| formula | symmetry | theory | result |
|---|---|---|---|
| Ca6 Ir1 Pd3 Sr4 | P1 | r2SCAN meta-GGA | mean distance from Pd to its 9 nearest neighbours 3.285 Å |
| In4 Ni3 Pd1 Sr4 | Pm | r2SCAN meta-GGA | mean distance from Pd to its 9 nearest neighbours 3.052 Å; mean distance from Ni to its 9 nearest neighbours 3.015 Å |